First-principles data

Compound & System & Functional & Remark & ΔΔE_TS (covered − clean, each vs. gas phase) [eV] \\
\hline
the reaction Rh(C2H4)2(acac)* + O* → Rh(CH3C(O)CHC(CH2)O)(C2H4)2* + OH* on Rh(111) precovered with 7.6 O per nm² & 1.57 nm² cell, acac: acetylacetonate & RPBE//rev-vdW-DF2 & the layer has a lower arrangement that the search missed; the layer rearranges into a higher form than its reference, and a lower one may exist; the search may have missed a lower arrangement of the layer; it binds differently on the clean surface; the clean surface's cell may differ in width & 2.29 \\